According to RPBE at r2SCAN's lattice, an oxygen interstitial next to a carbon interstitial (O_i–C_i) in diamond cubic Si (charge +1, Cs symmetry, local vibrational mode: the 2nd highest of 4) has a harmonic wavenumber (64-site cell, one k-point) of 779 cm-1.